{"compound": "Pb5SSe3Te", "space_group": "I4mm", "method": "PBEsol", "remark": "doubtful: the gap is so narrow that the bands may be inverted", "hole effective mass mh* harmonically averaged over directions [m₀]": 0.166}
{"compound": "ZrAg3KSe2S2", "space_group": "Cmm2, #35", "method": "HSE06", "volume per atom [Å3/atom]": 28.9}
{"compound": "ordered Cs0.5Rb0.5NaSe0.5S0.5", "space_group": "Pm, #6", "method": "HSEsol", "remark": "doubtful: the k-mesh, or the interpolation on it, may be too coarse", "computed bandgap energy [eV]": 2.96}
{"compound": "ordered Zr0.75Ti0.25Se2", "space_group": "Immm, #71", "method": "GFN1-xTB (tight binding)", "volume per atom [Å3/atom]": 24.3}
{"compound": "ordered EuZnSi0.5Ge0.5", "space_group": "P-6m2, #187", "method": "r2SCAN", "E_form [eV per atom]": -0.64}
{"compound": "Mg3TeSe2", "space_group": "Immm", "system": "+1% biaxial strain in the (010) plane", "method": "HSE06", "electron effective mass m* [m₀]": 0.26}
{"compound": "NbGeO4", "space_group": "Cmmm", "system": "-2% biaxial strain in the (001) plane", "method": "HSE06", "computed bandgap energy [eV]": 0.00}
{"compound": "AlMn5Pt6", "space_group": "C2/m, #12", "method": "HSE06", "remark": "not the ground state", "net magnetization [Bohr magnetons per atom]": 1.89}